## Ba₆RhSb₂ (barium rhodium antimonide) (P31m)
GGA-PBEsol results
density of states within about 0.4 eV of the Fermi level: 0.848 states/eV per atom

## Zr₃Co₂Zn intermetallic (P4/mmm)
HSE results
density of states within about 0.4 eV of the Fermi level: 0.627 states/eV per atom

## ordered Nb₃Mo₃PbSi₀.₅Ge₀.₅ (R3)
HSE12 results
density of states within about 0.4 eV of the Fermi level: 0.311 states/eV per atom
energy of mixing from Nb3Mo3PbGe and Nb3Mo3PbSi in the R3 structure: -0.615 meV/atom

## V6MnIn (Pm-3), neutral V-on-In antisite, 32-atom cell
r²SCAN results
density of states within about 0.4 eV of the Fermi level: 0.937 states/eV per atom

## Ba4LaRu3O12 (C2/m)
GGA-PBEsol results
density of states within about 0.4 eV of the Fermi level: 0.435 states/eV per atom
spin polarisation near the Fermi level: -19.63 %
largest spin moment on one atom: 0.990 μB

## Zr₅TiZn₆ intermetallic (Cmmm)
HSE results
density of states within about 0.4 eV of the Fermi level: 0.325 states/eV per atom

## VTa₄NbC₆ (vanadium tantalum niobium carbide) (P3m1)
AM05 results
density of states within about 0.4 eV of the Fermi level: 0.363 states/eV per atom

## Ti₈CO₄ (P4̄m2)
MS-PBEl results
density of states within about 0.4 eV of the Fermi level: 0.626 states/eV per atom

## Y3NbRu4 (P4/mmm)
GGA-PBEsol results
density of states within about 0.4 eV of the Fermi level: 0.563 states/eV per atom

## Mo₄W₂C₅Si (P3m1)
r²SCAN+SOC results
density of states within about 0.4 eV of the Fermi level: 0.321 states/eV per atom

## Co₃RuGe₃Si (R3)
GGA-PBEsol results
density of states within about 0.4 eV of the Fermi level: 0.616 states/eV per atom
spin polarisation near the Fermi level: -21.16 %
largest spin moment on one atom: 0.291 μB

## Fe₆CoGe (iron cobalt germanide) (P4/mmm), point defect Ga_{Co}, 1 in every 4 substituted
r²SCAN results
density of states within about 0.4 eV of the Fermi level: 0.573 states/eV per atom
spin polarisation near the Fermi level: -42.45 %
net spin moment of the cell: 68.4 μB
largest spin moment on one atom: 2.826 μB